Simulation summary

Formula & Symmetry & experimental value & Theory & Remark & Result \\
\hline
tetragonal Pr$_4$Ni$_3$O$_{10}$ & - & - & r2SCAN+U & 4f moments left out; the magnetic order is undecided & magnetization M 0.24 μB per atom \\
monoclinic BePO$_3$F & C2/m & - & r2SCAN+rVV10 & - & volume per atom 11.5 A^3/atom \\
MnSiB & Pmn21 & - & PBE & - & modulus of rigidity (G) 76 GPa; tensile modulus 201 GPa \\
CsNi3S4 & P6/mmm & - & r2SCAN+rVV10 & - & volume per atom 22.5 A^3/atom \\
LaZn & Pnma & - & r²SCAN & - & magnetization M 0.00 μB per atom \\
cubic Ba$_2$AgP & Fm$\bar{3}$m & - & HSEsol & - & magnetization M 0.00 μB per atom \\
triclinic Nb$_2$SeI$_6$ & P$\bar{1}$ & - & r2SCAN+rVV10 & - & magnetization M 0.00 μB per atom \\
orthorhombic LiBePO$_4$ & Pna2$_1$ & - & G0W0@r2SCAN & - & smallest direct quasiparticle gap from G0W0 on top of r2SCAN 10.26 eV; minimum direct gap minus fundamental gap from G0W0 on top of r2SCAN 0.08 eV \\
orthorhombic LiZnNiF$_6$ & Cmm2 & - & HSE06 & - & Heyd–Scuseria–Ernzerhof (HSE06) energy gap E$_g$ 1.66 eV \\
MoFeNi6 & P-6m2 & - & r²SCAN & - & heat of formation -0.02 eV per atom \\
byströmite (MgSb$_2$O$_6$) & - & density = 5.7 g/cm³ (bystromite, natural mineral) & PBE & - & D$_{calc}$ 5.75 g/cc; decomposition energy (negative if stable) -133 meV per atom; cohesive energy of the solid 4.55 eV per atom \\
tetragonal Zr$_2$TlGe$_2$Te$_2$ & I4/mmm & - & r²SCAN & - & B$_0$ 59 GPa \\
tetragonal Rb$_2$CdF$_4$ & I4/mmm & - & r2SCAN+rVV10 & - & volume per atom 18.9 A^3/atom \\
tetragonal Ba$_3$Lu$_2$O$_5$Cl$_2$ & I4/mmm & - & HSE06 & - & magnetization M 0.00 μB per atom \\
Hg2TeSe & P3221 & - & r2SCAN+rVV10 & - & magnetization M 0.00 μB per atom \\
triclinic In$_3$PH$_2$Te$_3$ & P1 & - & r²SCAN & - & volume per atom 31.1 A^3/atom \\
monoclinic Cu$_2$(AsO$_4$)F & C2/c & - & r²SCAN & - & D$_{calc}$ 4.84 g/cc; cohesive energy of the solid 4.06 eV per atom \\
dolomite-type TmCr(BO$_3$)$_2$ & - & - & PBE & - & D$_{calc}$ 5.52 g/cc; decomposition energy (negative if stable) 15 meV per atom \\
Rb3As2I9 & P-3m1 & - & r2SCAN+rVV10 & - & D$_{calc}$ 4.55 g/cc; decomposition energy (negative if stable) 8 meV per atom; cohesive energy of the solid 2.41 eV per atom \\
orthorhombic La$_2$Cr$_2$N$_3$F$_3$ & Pmc2$_1$ & - & r2SCAN+rVV10 & - & D$_{calc}$ 6.39 g/cc; decomposition energy (negative if stable) 234 meV per atom; cohesive energy of the solid 5.63 eV per atom \\
NaFe4S4 & Cmmm & - & r2SCAN+rVV10 & - & D$_{calc}$ 3.55 g/cc; decomposition energy (negative if stable) 34 meV per atom; cohesive energy of the solid 4.31 eV per atom; electronic density of states at the Fermi level N(E$_F$) 0.04 per eV per atom \\
triclinic PbOs$_2$O$_6$ & P$\bar{1}$ & - & r²SCAN & - & largest atomic magnetic moment 0.99 Bohr magnetons; magnetic polarization J 0.00 T \\
tetragonal AgAlSiTe$_4$ & I$\bar{4}$ & - & HSE06 & - & calculated band gap 1.96 eV \\
YCoSn & Pnma & - & PBEsol & - & heat of formation -0.55 eV per atom \\